First-principles data

With mBEEF, we obtain for a Bi-for-Ca substitution in tetragonal CaPdF4 (calcium palladium fluoride) in I4/mcm, tetragonal (1 of 4 replaced) (remark: doubtful: it includes the strain energy of another functional's geometry) a substitution energy E_sub of 6.47 eV.

Calculations on the (11-20) face of rhombohedral SrMgSe2 (strontium magnesium selenide) in R-3m, rhombohedral (10.3 Å thin film) with HSE06 yield a computed bandgap of 2.34 eV.

Calculations on a Si-for-Al substitution (site 1 of 4) in monoclinic Al2BP3 in Cm, monoclinic (1 of 24 replaced) with r2SCAN yield a lattice constant a of 18.84 angstrom, a unit cell dimension b of 3.619 angstrom, a unit cell dimension c of 6.398 angstrom, a mean dopant-site bond length (CN = 4) of 2.247 angstrom and a per-atom volume change ΔV/V0 of -0.560 %.

With r2SCAN, we obtain for a (10-10) thin film of Sc3NiAl3Si2 (scandium nickel aluminum silicide) (around 11 Å in thickness, indices relative to the ordered structure's axes, outermost Sc exchanged for Mg) a vacuum work function of 3.90 eV.

With r2SCAN, we obtain for rhombohedral Sr3Zn3SiGe2 in R32, rhombohedral a theoretical density of 4.778 g/cc, a mean nearest-neighbor separation of 2.755 angstrom, a lattice constant a of 7.392 angstrom, a unit cell dimension c of 13.94 angstrom, an average bond length from Si to its 3 closest atoms of 2.429 angstrom and an average bond length from Ge to its 3 closest atoms of 2.481 angstrom.

Calculations on orthorhombic TiMo2NbTe8 (titanium molybdenum niobium telluride) in Pmm2, orthorhombic with mBEEF yield a density of electronic states g(E) within roughly 0.4 eV on either side of the Fermi level of 0.583 states/eV per atom.

Calculations on tetragonal ordered In0.5Al0.5Bi in I-42d, tetragonal with PET-OMAD-S (machine-learned potential) yield a formation energy from the elements of 0.08 eV atom⁻¹.

Calculations on hexagonal Ta2BP (11-20) in P6_3/mmc, hexagonal (8.3 Å thin film) with r2SCAN+SOC yield a density of electronic states g(E) within roughly 0.2 eV on either side of the Fermi level of 0.487 states/eV per atom.